Simulation summary

WIr (Cmmm), at the lattice parameters of VIr
functional: rev-vdW-DF2
DOS near EF (about ±0.2 eV): 0.723 states/eV per atom
⟨vF⟩: 4.089 10⁵ m/s

SnCd3SSe3 (R3m), pressurized to 1 GPa
functional: HSE
V/N: 23.0 Å3/atom

CsKPbF6 (P3m1), -2% (0001) biaxial strain
functional: LDA
calculated direct gap Eg,dir: 3.540 eV

Zn3Se2Te (Pmm2)
functional: evGW@r2SCAN
calculated direct gap Eg,dir: 2.452 eV

TaWIr6 (P-6m2)
functional: r2SCAN+D3(BJ)
DOS near EF (about ±0.2 eV): 0.404 states/eV per atom

RhCu (I41/amd)
functional: MS1
remark: doubtful: it includes the strain energy of another functional's geometry
heat of formation: 0.08 eV per atom

Ga2AlNP2 (I-4m2)
functional: r²SCAN
calculated direct gap Eg,dir: 1.059 eV

In4PAsSb2 (Pmm2), pressurized to 1.5 GPa
functional: PET-OMat-S (machine-learned potential)
remark: without LO-TO splitting
highest Γ-point phonon frequency: 275 cm^-1